Calculated properties

formula & symmetry & functional & remark & E$_{mix}$ (ref. InGaSe$_2$ and InGaTe$_2$, both I4/mcm) [meV/atom] \\
\hline
In2Ga2Te3Se & Fmm2 & GGA-PBE & doubtful: it includes the strain energy of another functional's geometry & 7.302 \\
InGaTeSe & Ima2 & r2SCAN meta-GGA & doubtful: the cell and its end members may not have kept one structure & 10.54 \\